We ran HSE06 on Bi substituting for Pb (site 1 of 5) in Pb5Sn2S5Se2 (space group Cm) (1 in 15) and found that its calculated largest spacing between adjacent energy levels near the Fermi level is 0.435 eV and its calculated energy gap between occupied and unoccupied states is 0.000 eV. We ran SOGGA11 on Ga7NP2As4 (space group P1) and found that its calculated largest spacing between adjacent energy levels near the Fermi level is 0.287 eV and its calculated energy gap between occupied and unoccupied states is 0.287 eV.